Crystal & Case & Method & Remark & Shortest bond from adsorbate Mo to surface Mo [Å] & Shortest bond from adsorbate Cl to surface Mo [Å] & Longest Mo-Cl bond length within the adsorbate [Å] \\
\hline
MoCl4 adsorbed on Mo(110) precovered with 5.3 H per nm² & 1.12 nm² cell & rev-vdW-DF2 & it may split as it lands & 2.44 & 2.48 & 2.57 \\